First-principles data

At the a mean-field microkinetic model on optB88-vdW//rev-vdW-DF2 (worse than guessing on published processes) level, Rh(acac)3-based thermal ALD of rhodium on rhodium (211) with NH3 as the reactant gas (doses: 10 Pa for 2 s then 100 Pa for 10 s, with 5 s purges, acac: acetylacetonate) (remark: this model missed its lab check; every site acts as a step edge in the model; the model has no sink for the precursor's carbon, so any that stays limits growth; saturation is unsure, as dense layers rebuild the surface; self-limited growth) shows a net Rh gain per ALD cycle at a substrate temperature of 400 °C of 0.60 atoms/nm².